First-principles data

r2SCAN meta-GGA run on MnAl3 (space group No. 136) finished: ρλ product along the least favorable axis = 140 ×10⁻¹⁶ Ω m²
r2SCAN meta-GGA run on IrPTe (space group No. 14) finished: average volume per atom = 19 A^3/atom